{"formula": "amorphous InGaZnO₄ generated with a cooling rate of 3 K/ps", "case": "Ga atom (neighbours O at 1.81, 1.81 and 1.87 Å; nearest metal Zn at 2.82 Å; 1.55 Å from the defect) with the most spin in its sphere at an O vacancy (charge +1; the missing O was bonded to 2 In, 1 Ga and 1 Zn; nearest metals Ga at 1.5 Å, Zn at 2.0 Å, In at 2.1 Å, In at 2.6 Å and Zn at 3.3 Å)", "xc": "DFT-r2SCAN", "remark": "not checked against measurements; a learned potential made the glass; this method's Ga and In couplings were 30 to 70% too small in two measured radicals; the isotropic part lacks core polarization; this form is never the stable one in HSE06", "⁶⁹Ga isotropic HFC constant [MHz]": 1090, "⁶⁹Ga principal hyperfine coupling (smallest in magnitude) [MHz]": 1036, "intermediate-magnitude principal value of the ⁶⁹Ga hyperfine tensor [MHz]": 1039, "largest-magnitude principal value of the ⁶⁹Ga hyperfine tensor [MHz]": 1196}